| Formula | System | Functional | Remark | Result |
|---|---|---|---|---|
| non-crystalline In–Ga–Zn oxide with [In]:[Ga]:[Zn] = 3:1:2 | O atom (neighbours In at 2.09 Å (which has 5 O), In at 2.10 Å (5 O), In at 2.15 Å (5 O)), pristine, quenched model 6, 1 eV broadening, energies calibrated against the measured ZnO peak | r2SCAN with half a core hole | such values missed their lab check; a learned potential made the glass | O K-edge absorption onset at a cross section of 0.25 Mb 531.11 eV; E_centroid (O K-edge XAS, 528–548 eV) 538.16 eV; energy of the 1st of 4 peaks in the oxygen K-edge X-ray absorption spectrum 532.7 eV; O K-edge NEXAFS peak energy (2nd peak out of 4) 535.2 eV; O K-edge absorption peak energy (3rd of 4 peaks) 538.6 eV; energy of the 4th of 4 peaks in the oxygen K-edge X-ray absorption spectrum 545.3 eV |
| a-InGaZnO4 (low density, 4.75 g/cc) | O atom (of a hydroxyl; neighbours Ga at 1.81 Å (which has 4 O), Zn at 1.98 Å (4 O); H at 0.966 Å; 0.97 Å from the defect) at interstitial H (charge +1; as a hydroxyl; nearest metals Ga at 2.4 Å, Zn at 2.6 Å, Ga at 3.2 Å, In at 3.2 Å and Ga at 3.4 Å), 1 eV broadening, energies calibrated against the measured ZnO peak | LAK with a full core hole on r2SCAN geometries | such values missed their lab check; a learned potential made the glass; includes a lasting rearrangement of the glass | O K-edge absorption onset at a cross section of 0.25 Mb 533.80 eV; E_centroid (O K-edge XAS, 528–548 eV) 539.34 eV; energy of the 1st of 3 peaks in the oxygen K-edge X-ray absorption spectrum 536.2 eV; O K-edge NEXAFS peak energy (2nd peak out of 3) 537.8 eV; O K-edge absorption peak energy (3rd of 3 peaks) 541.6 eV |
| non-crystalline In–Ga–Zn oxide with [In]:[Ga]:[Zn] = 10:1:1 | O atom (neighbours Ga at 1.85 Å (which has 5 O), In at 2.08 Å (5 O), In at 2.11 Å (5 O)), pristine, quenched model 7, 1 eV broadening, energies calibrated against the measured ZnO peak | r2SCAN with a full core hole | such values missed their lab check; a learned potential made the glass | O K-edge absorption onset at a cross section of 0.25 Mb 531.89 eV; E_centroid (O K-edge XAS, 528–548 eV) 538.54 eV; energy of the 1st of 2 peaks in the oxygen K-edge X-ray absorption spectrum 534.2 eV; O K-edge NEXAFS peak energy (2nd peak out of 2) 536.7 eV |
| a-In2O3 | O atom (of a hydroxyl; neighbours In at 2.22 Å (which has 6 O), In at 2.25 Å (6 O), In at 2.27 Å (6 O); H at 0.985 Å; 0.98 Å from the defect) at interstitial H (charge +1; as a hydroxyl; nearest metals In at 2.4 Å, In at 2.7 Å, In at 2.8 Å, In at 2.9 Å and In at 3.7 Å), 1 eV broadening, energies calibrated against the measured ZnO peak | r2SCAN with a full core hole | such values missed their lab check; a learned potential made the glass | O K-edge absorption onset at a cross section of 0.25 Mb 533.26 eV; E_centroid (O K-edge XAS, 528–548 eV) 539.29 eV; energy of the 1st of 2 peaks in the oxygen K-edge X-ray absorption spectrum 535.7 eV; O K-edge NEXAFS peak energy (2nd peak out of 2) 539.7 eV |
| amorphous In-Ga-Zn oxide (In:Ga:Zn = 1:1:2) | O atom (neighbours Ga at 1.82 Å (which has 4 O), Zn at 1.90 Å (4 O), In at 2.10 Å (6 O)), defect-free, quenched sample 7, 1 eV broadening, energy scale calibrated to ZnO's measured peak | r2SCAN with a full core hole | such values missed their lab check; a learned potential made the glass | O K-edge absorption onset at a cross section of 0.25 Mb 532.05 eV; E_centroid (O K-edge XAS, 528–548 eV) 538.57 eV; energy of the 1st of 3 peaks in the oxygen K-edge X-ray absorption spectrum 534.2 eV; O K-edge NEXAFS peak energy (2nd peak out of 3) 537.5 eV; O K-edge absorption peak energy (3rd of 3 peaks) 539.5 eV |
| amorphous In-Zn oxide (In:Zn = 1:1) | O atom (neighbours Zn at 1.99 Å (which has 4 O), Zn at 2.05 Å (4 O), Zn at 2.06 Å (4 O), In at 2.26 Å (5 O)), defect-free, quenched sample 6, 1 eV broadening, energy scale calibrated to ZnO's measured peak | r2SCAN with a full core hole | such values missed their lab check; a learned potential made the glass | O K-edge absorption onset at a cross section of 0.25 Mb 531.53 eV; E_centroid (O K-edge XAS, 528–548 eV) 538.31 eV; energy of the 1st of 3 peaks in the oxygen K-edge X-ray absorption spectrum 533.7 eV; O K-edge NEXAFS peak energy (2nd peak out of 3) 535.5 eV; O K-edge absorption peak energy (3rd of 3 peaks) 539.9 eV |
| amorphous In-Ga-O with In:Ga = 2:1 | O atom (neighbours Ga at 1.93 Å (which has 5 O), In at 2.12 Å (6 O), In at 2.23 Å (6 O), In at 2.26 Å (6 O)), pristine, quenched model 3, 1 eV broadening, energies calibrated against the measured ZnO peak | r2SCAN with half a core hole | such values missed their lab check; a learned potential made the glass | O K-edge absorption onset at a cross section of 0.25 Mb 531.92 eV; E_centroid (O K-edge XAS, 528–548 eV) 538.72 eV; energy of the 1st of 3 peaks in the oxygen K-edge X-ray absorption spectrum 534.3 eV; O K-edge NEXAFS peak energy (2nd peak out of 3) 536.2 eV; O K-edge absorption peak energy (3rd of 3 peaks) 538.9 eV |
| amorphous In-Ga-Zn oxide (In:Ga:Zn = 3:2:1) | mean spectrum of 8 random O atoms, defect-free, quenched sample 7, 1 eV broadening, energy scale calibrated to ZnO's measured peak | r2SCAN with half a core hole | such values missed their lab check; a learned potential made the glass | O K-edge absorption onset at a cross section of 0.25 Mb 531.70 eV; E_centroid (O K-edge XAS, 528–548 eV) 538.80 eV; energy of the 1st of 2 peaks in the oxygen K-edge X-ray absorption spectrum 534.2 eV; O K-edge NEXAFS peak energy (2nd peak out of 2) 538.2 eV |